Computed values

Formula  Symmetry  Case  Functional  Remark  ¹⁹³Ir isotropic hyperfine parameter a [MHz]
monoclinic ZrO2  P21/c  Ir on Zr's site, charge +3, spin 2, about C1 symmetry, nucleus: Ir with 6 O at 1.86 to 2.00 Å, part of the defect and with the most spin  DD-PBE0 on HSE06 geometries  transition-metal guests' couplings missed their lab check; much of the isotropic part may be the PAW potential's error; the PAW potential made test molecules' isotropic parts too large; the orbital term is left out, and may be large; the isotropic part lacks core polarization  -55.8